{"compound": "ZnPdO2", "space_group": "#166", "method": "PBEsol+DMFT", "largest screened d-shell local moment in the paramagnetic phase [μB]": 0.076, "maximum equal-time d-shell moment [μB]": 0.945, "QP mass enhancement": 1.075}
{"compound": "PdPtFe6", "space_group": "#225", "system": "uniaxial strain ∥ [001]: +1.5%", "method": "PBEsol+DMFT", "largest screened d-shell local moment in the paramagnetic phase [μB]": 2.071, "maximum equal-time d-shell moment [μB]": 2.528}
{"compound": "Ni12Pt2MoCr", "space_group": "#65", "system": "+4.5% [001]/[010] shear strain", "method": "PBEsol+DMFT", "largest screened d-shell local moment in the paramagnetic phase [μB]": 2.405, "maximum equal-time d-shell moment [μB]": 3.034, "QP mass enhancement": 2.321}
{"compound": "Ni5Lu", "space_group": "#191", "system": "uniaxial strain ∥ [0001]: +1%", "method": "PBEsol+DMFT", "largest screened d-shell local moment in the paramagnetic phase [μB]": 0.181, "maximum equal-time d-shell moment [μB]": 1.033, "QP mass enhancement": 1.769}